{"compound": "SnMoSe₄", "space_group": "#8", "method": "DFT (r2SCAN)", "density of states within about 0.4 eV of the Fermi level [states/eV per atom]": 0.456}
{"compound": "Sc₃PtGa₂Al₃", "space_group": "#189", "method": "HISS", "density of states within about 0.4 eV of the Fermi level [states/eV per atom]": 0.171}
{"compound": "Ag₁₄GaGe", "space_group": "#38", "system": "neutral Ag-site vacancy (V_Ag) (site 7 of 7), calculated in a cell of 32 atoms", "method": "DFT (LDA)", "density of states within about 0.4 eV of the Fermi level [states/eV per atom]": 0.296}
{"compound": "Sr₂CuO₃", "space_group": "#71", "system": "H on the O site (H_O) (next to 2 Cu), 16.7% H-doped", "method": "vdW-DF-cx+U", "density of states within about 0.4 eV of the Fermi level [states/eV per atom]": 0.178}
{"compound": "Sc₁₀Sb₅As₃Se₂", "space_group": "#6", "method": "HISS", "density of states within about 0.4 eV of the Fermi level [states/eV per atom]": 0.219, "energy of mixing from Sc5Sb4Se and Sc5As4Se in the I4/m structure [meV/atom]": 25.55}
{"compound": "Hf₅ZrC₂N₄", "space_group": "#164", "method": "WC", "density of states within about 0.4 eV of the Fermi level [states/eV per atom]": 0.253}
{"compound": "ScIr₂In", "space_group": "#123", "method": "AM05", "density of states within about 0.4 eV of the Fermi level [states/eV per atom]": 0.229}
{"compound": "Mo₃ReS₆Se₂", "space_group": "#25", "method": "r2SCAN+D3(BJ)", "density of states within about 0.4 eV of the Fermi level [states/eV per atom]": 0.263}
{"compound": "Ba₂Pd₄ZnAs₃", "space_group": "#115", "system": "Au on the Pd site (Au_Pd) (site 2 of 3), 1 out of 16", "method": "optB88-vdW", "density of states within about 0.4 eV of the Fermi level [states/eV per atom]": 0.480}
{"compound": "NbMoS₂Se₂", "space_group": "#187", "system": "neutral Se-site vacancy (V_Se), calculated in a cell of 24 atoms", "method": "rev-vdW-DF2", "density of states within about 0.4 eV of the Fermi level [states/eV per atom]": 0.519}
{"compound": "Ir3Si", "space_group": "I4/mcm", "system": "Co substituting for Si, 1 in 8", "method": "HSE03", "density of states within about 0.4 eV of the Fermi level [states/eV per atom]": 0.453, "spin polarisation near the Fermi level [%]": 5.41, "net spin moment of the cell [μB]": 3.745, "largest spin moment on one atom [μB]": 2.604}
{"compound": "TiPd₃Zn₂", "space_group": "#123", "system": "neutral Ti-site vacancy (V_Ti), calculated in a cell of 24 atoms", "method": "DFT (PBEsol)", "density of states within about 0.4 eV of the Fermi level [states/eV per atom]": 0.514, "spin polarisation near the Fermi level [%]": 0.70, "net spin moment of the cell [μB]": 0.361, "largest spin moment on one atom [μB]": 0.122}